{"formula": "MgAl2Te4", "sg": "R-3m", "xc": "r²SCAN+rVV10 with independent particles and HSE06's gap, at long wavelengths", "Δn(ω→0) in the IPA": 0.142, "static refractive index in the independent-particle approximation": 2.66}
{"formula": "Sb(NH₂)S", "sg": "#71", "xc": "r²SCAN with independent particles and optB86b-vdW's gap, at long wavelengths", "Δn(ω→0) in the IPA": 5.144, "static refractive index in the independent-particle approximation": 4.95}
{"formula": "LiAlTiO4", "sg": "P4122", "xc": "r²SCAN with independent particles and G0W0's gap, at long wavelengths", "Δn(ω→0) in the IPA": 0.003, "static refractive index in the independent-particle approximation": 1.90}
{"formula": "Li₂Sn₂Te₃", "sg": "#166", "xc": "r²SCAN+rVV10 with independent particles and HSE06's gap, at long wavelengths", "Δn(ω→0) in the IPA": 0.265, "static refractive index in the independent-particle approximation": 4.00}
{"formula": "Hg2Mo2O7", "sg": "P-1", "xc": "r²SCAN with independent particles and HSE06's gap, at long wavelengths", "Δn(ω→0) in the IPA": 0.219, "static refractive index in the independent-particle approximation": 2.30}
{"formula": "BaTeS₃", "sg": "#11", "xc": "r²SCAN with independent particles and HSE06's gap, at long wavelengths", "Δn(ω→0) in the IPA": 0.357, "static refractive index in the independent-particle approximation": 2.37}
{"formula": "NaSbBr₄", "sg": "#52", "xc": "r²SCAN+rVV10 with independent particles and HSE06's gap, at long wavelengths", "Δn(ω→0) in the IPA": 0.078, "static refractive index in the independent-particle approximation": 2.17}
{"formula": "AuSbO4", "sg": "Cmmm", "xc": "r²SCAN+rVV10 with independent particles and HSE06's gap, at long wavelengths", "Δn(ω→0) in the IPA": 0.445, "static refractive index in the independent-particle approximation": 2.13}
{"formula": "beta-gallium(III) oxide", "xc": "r²SCAN+rVV10 with independent particles and HSE06's gap, at long wavelengths", "Δn(ω→0) in the IPA": 0.023, "static refractive index in the independent-particle approximation": 1.86, "experiment": "refractive index = 1.95 (β, at 589 nm)"}
{"formula": "SbB₃O₆", "sg": "#5", "xc": "r²SCAN with independent particles and HSE06's gap, at long wavelengths", "Δn(ω→0) in the IPA": 0.154, "static refractive index in the independent-particle approximation": 1.79}
{"formula": "LuWSe₂Br₃", "sg": "#5", "xc": "r²SCAN+rVV10 with independent particles and HSE06's gap, at long wavelengths", "Δn(ω→0) in the IPA": 0.372, "static refractive index in the independent-particle approximation": 2.51}
{"formula": "gallium monoxide", "sg": "#194", "xc": "r²SCAN+rVV10 with independent particles and HSE06's gap, at long wavelengths", "Δn(ω→0) in the IPA": 0.015, "static refractive index in the independent-particle approximation": 2.19}